First-principles data

rev-vdW-DF2 predicts that NO(ads) on Ru(0001) (slab area 1.02 × 10⁻¹⁴ cm² per cell) has a mean adsorption energy per adsorbate (negative if bound) (15.7 per nm²) of -2.37 eV.